First-principles data

[detailed balance with unit sticking on r2SCAN+rVV10//rev-vdW-DF2] Mo(110) with adsorbed N2 (remark: the same calculation in rev-vdW-DF2 missed its lab check on binding energies): log10(k_des/s⁻¹) at 200 °C = -2.6, log10(k_des/s⁻¹) at 300 °C = 0.7, log10(k_des/s⁻¹) at 400 °C = 3.0
[detailed balance with unit sticking on RPBE//rev-vdW-DF2] SiI2/MoSi2(10-11) (hexagonal phase, Si termination) (remark: the same calculation in rev-vdW-DF2 missed its lab check on binding energies; the surface itself rearranges): log10(k_des/s⁻¹) at 200 °C = 1.0, log10(k_des/s⁻¹) at 300 °C = 3.8, log10(k_des/s⁻¹) at 400 °C = 5.8